DFT results

Crystal & Space group & Case & Functional & Maximum minus minimum axial CTE (300–1600 K, uMLIP MD) [×10⁻⁶ K⁻¹] \\
\hline
U3Rh4Ge4 & Immm & temperature: 1600 & PET-OMat & 12.4 \\
CoNpB₄ & Pbam, #55 & temperature: 1600 & PET-OMat & 7.9 \\